Rh3Ni4, (001) slab, about 12 Å thick ({100} on the underlying cubic axes) by DFT-LDA => net magnetic moment μ 0.3 μB per atom